First-principles data

NbS (P-6m2) by r²SCAN => lattice constant a 3.298 Å, lattice constant c 3.312 Å, density 6.650 g/cm³, mean distance to the nearest neighbour 2.524 Å; vs lab value: a = 3.32, c = 3.23 Å (WC type, S-poor, in equilibrium with Nb, X-ray powder diffraction)